First-principles data

Crystal, Space group, Theory, Calculated smallest direct gap [eV]
O8SiSrTaV, "P3, no. 143", HSE, 4.652